{"formula": "Ag at the Σ11(332)[1-10] STGB in bcc Mo", "case": "Mo-site substitution, solute areal density 1.07 nm⁻²", "xc": "PBEsol + Landauer transport", "remark": "the same calculation in r2SCAN missed its lab check on pure metals' clean boundaries; may not be converged", "specific resistance added to the clean boundary's [fΩ m²]": -0.057, "specific resistance [fΩ m²]": 0.829, "mean electron reflection probability [%]": 50.8, "Landauer conductance per area [×10¹⁵ S/m²]": 0.6134}
{"formula": "clean NiAl(110)", "case": "ordered monolayer of the carboxylic acid C11H5F17O2 (R-COOH → RCOO* + ½ H2, R = 1H,1H,2H,2H-perfluorodecyl), 2.89 molecules/nm², 1 per cell", "xc": "BEEF-vdW on rev-vdW-DF2 geometries", "remark": "this kind of calculation missed its lab check; such changes were mostly too negative", "change in work function on coating [eV]": 0.22}
{"formula": "V_N near the Si3N4/Al0.25Ga0.75N interface on the polar faces of Al0.25Ga0.75N", "case": "at 1.4 Å into Al0.25Ga0.75N off interface 1, the Al0.25Ga0.75N (0001) metal-polar face bordering Si3N4, with bonds to 4 Ga", "xc": "HSE06 hybrid DFT", "remark": "one site in one model; a metastable level; this method missed its lab check", "transition level above valence band of amorphous Si3N4 (+2/+1) [eV]": -0.20, "transition level below conduction band of amorphous Si3N4 (+2/+1) [eV]": 4.64}
{"formula": "α-cristobalite SiO2(101) with 4.9 single silanols per nm²", "case": "band of the O-H stretch of weakly hydrogen-bonded OH bonded to Si (2 modes per cell) at the reacting site after the step Al-O-H* + HfCl4 → Al-O-HfCl3* + HCl (earlier: AlMe3 monomer binds at O-H and loses Me as CH4, then H2O replaces the grafted group's Me with OH, releasing CH4 (twice)), 1.6 nm² cell", "xc": "DFT (PBEsol)", "remark": "not checked against measurements; the product may have lower forms", "infrared intensity (per cell, field normal to the surface) [km/mol]": 140}
{"formula": "cassiterite (SnO2)", "case": "Bi_Sn, energetically preferred configuration in each charge state", "xc": "DD-r2SCAN", "remark": "not checked against measurements", "lowest principal value of the elastic dipole (positive if it expands the crystal) (charge -1, Fermi level at the valence band top) [eV]": 16.0, "middle principal value of the elastic dipole (positive if it expands the crystal) (charge -1, Fermi level at the valence band top) [eV]": 24.4, "highest principal value of the elastic dipole (positive if it expands the crystal) (charge -1, Fermi level at the valence band top) [eV]": 26.4}
{"formula": "a-In-Zn-O (cation ratio In:Zn = 1:1)", "case": "O atom (bonded to 3 In and 1 Zn; 3.05 Å from the defect) at an O vacancy holding one H (charge +1; as H on metal; the missing O was bonded to 2 In and 2 Zn; nearest metals Zn at 1.9 Å, In at 2.1 Å, Zn at 2.6 Å, In at 3.0 Å and In at 3.6 Å)", "xc": "HSE06 on r2SCAN geometries", "remark": "such values missed their lab check; a learned potential made the glass; the sign means little, as η is near 1", "quadrupole coupling C_Q of ¹⁷O [MHz]": 3.89}
{"formula": "Si2CN4", "sg": "No. 41", "case": "Ta_i, atoms exchanged with reservoirs of the pure elements", "xc": "HSE06 hybrid DFT", "remark": "a lower state may be missing; a hybrid suits this metal reservoir poorly; not checked against measurements", "formation energy with Fermi level at valence band top (charge 0) [eV]": 2.44, "formation energy with Fermi level at valence band top (charge -1) [eV]": 5.22, "formation energy with Fermi level at valence band top (charge -3) [eV]": 15.82}
{"formula": "O interstitial near the m-HfO2(001)/a-SiO2 interface", "case": "2.1 Å into the monoclinic HfO2 from interface 1, bonded to 1 O at charge +2, bonded to 1 Hf + 2 Si at charge -2, Fermi level at the VBM of monoclinic HfO2, against O2 molecules", "xc": "HISS", "remark": "one site in one model; not checked against measurements", "formation energy (charge -1) [eV]": 3.93}
{"formula": "added helium atom in amorphous WSi2", "case": "mean of the per-cell values", "xc": "r2SCAN on a learned potential's geometries", "remark": "a learned potential made the glass", "mean hop length along the easiest endless path [Å]": 1.8}
{"formula": "a-In-Ga-O (cation ratio In:Ga = 2:1)", "case": "16 O atoms (those within 4 Å of the defect) at an O vacancy with one H 2.6 Å away (charge -1; as H on metal; the missing O was bonded to 3 In and 1 Ga; the metals nearest to the vacant site are In at 1.7 Å, Ga at 2.2 Å, In at 2.2 Å, Ga at 2.5 Å and Ga at 3.5 Å)", "xc": "r2SCAN meta-GGA", "remark": "not checked against measurements; a learned potential made the glass; metals trap two of the electrons, and in HSE06 such forms are almost never as stable as charge +1; without the cell's charged background, about 0.2 eV higher per unit of positive charge", "mean initial-state O 1s binding-energy shift (relative to the same atoms without the defect) [eV]": 0.14}
{"formula": "ordered Mg0.25Zn0.75Se", "sg": "No. 215", "case": "Ir_Mg, ordered phase of the alloy", "xc": "DD-RSH-CAM", "remark": "spin-orbit coupling matters here, and is left out; less sure for a partly filled d or f shell", "transition level above valence band (+2/+1) [eV]": 0.46, "transition level below conduction band (+2/+1) [eV]": 2.92, "transition level above valence band (+1/0) [eV]": 0.99, "transition level below conduction band (+1/0) [eV]": 2.38, "transition level above valence band (0/-1) [eV]": 2.77, "transition level below conduction band (0/-1) [eV]": 0.60}
{"formula": "reaction Al(C2H5)Cl2* → AlCl2* + C2H5* on Al-terminated D0₂₃-ZrAl3(110)", "xc": "optB88-vdW//rev-vdW-DF2", "remark": "the same calculation in rev-vdW-DF2 missed its lab check; no saddle was found on the path", "energy of the proposed path's top above the adsorbed reactant [eV]": 0.38, "energy of the proposed path's top relative to the gas-phase reactant [eV]": -1.62}
{"formula": "substrate-free ultrathin film of anatase-type TiO2 (parent space group I41/amd, (101) orientation, 6 cation layers)", "case": "1 Ce_Ti in a bare 2×1 cell of 39 Å², dopants in the first cation layer", "xc": "r2SCAN+rVV10", "remark": "this method missed its lab check", "segregation energy from the film's middle (negative if favorable) [eV per Ce]": -1.026}
{"formula": "near-interface Si dangling bond with three Si back-bonds at Al2O3/Si(001)", "case": "0.5 Å into the Si from interface 2, the lower (001) face of Si against Al2O3, total charge 0, reaction: Si• + NH3 → Si-NH2 + H", "xc": "HSE06 hybrid DFT", "remark": "one path at one site in one model; the bonds that change differ from those named; the end is hardly a minimum; the products have a lower arrangement; not checked against measurements", "energy of the final state relative to the neutral dangling bond alone and NH3 in the gas [eV]": 0.81}
{"formula": "pristine TiN(100)", "case": "surface Ti atom (bonded to 5 N, and to Cl of the adsorbate; 0.1 Å below the adsorbate-free surface's top heavy atom; one of 2 alike) beside reacted SiMe2Cl2 (split into C2H6ClSi (on Ti) and Cl (on Ti)), 0.86 nm⁻² coverage", "xc": "RPBE ΔSCF on r2SCAN+rVV10 geometries", "remark": "its lab check passed, but had no case like this; other products may be lower", "core-level Ti 2p3/2 binding-energy shift (relative to the substrate's own line) [eV]": 0.20}
{"formula": "ordered In0.125Al0.875N", "sg": "No. 8", "case": "Pb_Al, chemically ordered alloy, 2a site, 4 N neighbors, mean bond length 1.91 Å, elemental reservoirs", "xc": "r2SCAN with HSE06 band edges", "remark": "not checked against measurements", "formation energy with Fermi level in mid gap [eV]": 5.74, "most stable charge with Fermi level in mid gap [e]": 1}
{"formula": "IrCl(CO)3 adsorbate on the IrAl(110) slab with mixed Al–Ir termination and a pre-existing adlayer of 5.9 CH3 units per nm²", "case": "surface cell area 1.02 nm²", "xc": "rev-vdW-DF2", "net Bader charge on the adsorbate [e]": -1.02, "work function change on adsorption [eV]": 0.63, "highest harmonic wavenumber of the adsorbate [cm-1]": 2026}
{"formula": "oxygen vacancy close to the interface between amorphous SiO2 and (-201) β-Ga2O3", "case": "5.1 Å into the amorphous SiO2 from interface 1, total charge 0, reaction: Si-Si + H2 → Si-H + H-Si", "xc": "HSE06 hybrid DFT", "remark": "one path at one site in one model; the reactants have a lower arrangement; not checked against measurements", "energy of the initial state relative to the neutral site alone and H2 in the gas [eV]": 0.55}
{"formula": "pristine GaP(110) surface", "case": "etch step *GaBr + HBr(g) → *GaBr-Br + H (on 1 P), where Br is shared with Ga (HBr splitting its H-Br bond; once the site has reacted with 1 HBr), 1.25 nm² surface cell", "xc": "RPBE//r2SCAN+rVV10", "remark": "not checked against measurements; the product is barely a minimum", "reaction energy (from the separated reactants to the product) [eV]": -0.39}
{"formula": "HfH(NH)/HfN(100) with mixed Hf/N termination", "xc": "RPBE//rev-vdW-DF2", "remark": "the same calculation in rev-vdW-DF2 missed its lab check", "formation energy (against Hf(s), NH3(g) and H2(g)) [eV]": -0.54}
{"formula": "A-La2O3", "case": "(Hf_La + H_i) complex, charge -1, spin 1/2, about Cs symmetry, nucleus: La with 7 O at 2.34 to 2.76 Å, 3.75 Å from the atom with the most spin", "xc": "r2SCAN on HSE06 geometries", "remark": "hardly checked against measurements for such a metal; a lower, rearranged state exists; the cell is far too small for this state; the orbital term is left out, and may be large; the isotropic part lacks core polarization", "isotropic ¹³⁹La hyperfine coupling a [MHz]": 17.7, "axial ¹³⁹La hyperfine coupling b (A∥ = a + 2b) [MHz]": 5.38}
{"formula": "wurtzite GaN", "sg": "P63mc", "case": "interstitial Mo, charge +2, spin 1, about Cs symmetry, nucleus: Ga with 4 N at 1.91 to 1.99 Å, 3.87 Å from the atom with the most spin, mean of 2 alike", "xc": "HSE06 hybrid DFT", "quadrupole coupling eQVzz/h of ⁶⁹Ga [MHz]": 19.8, "field-gradient asymmetry η": 0.85, "net spin on the atom (in its Voronoi cell) [electrons]": 0.001, "net s spin on the atom (in its PAW sphere) [electrons]": 0.001}
{"formula": "(Na, Nb) co-substituted perovskite CaTiO3 (2 Na on Ca sites and 2 Nb on Ti sites per 8 formula units)", "case": "single SQS, zero stress, space group P1, pseudocubic axes with a ≤ b ≤ c", "xc": "PBEsol on r2SCAN+rVV10 geometries", "remark": "not checked against measurements", "mean Born effective charge of Na along a [e]": 1.13, "mean Born effective charge of Na along b [e]": 1.13, "mean Born effective charge of Na along c [e]": 1.08, "mean Born effective charge of Ca along a [e]": 2.39, "mean Born effective charge of Ca along b [e]": 2.41, "mean Born effective charge of Ca along c [e]": 2.49}
{"formula": "hydroxylated (-111) face of monoclinic-phase HfO2 bearing 2.3 terminal and 2.3 bridging OH groups per square nanometer", "case": "surface Hf atom (bonded to 6 O, and to C of the adsorbate; 1.6 Å below the adsorbate-free surface's top heavy atom) beside the adsorbed product of the step Ni(CO)4 → Ni(CO)3* + CO, 0.76 nm⁻² coverage", "xc": "HSE06 ΔSCF on r2SCAN+rVV10 geometries", "remark": "its lab check passed, but had no case like this; its calibration, in a metal, may not carry over; the product may have lower forms; less sure, as electrons probably drifted into a level that the hole pulls down; less sure for a transition metal in a compound", "core-level Hf 4f7/2 binding energy (from the vacuum level of the adsorbate-free surface, calibrated to one measured line) [eV]": 21.48}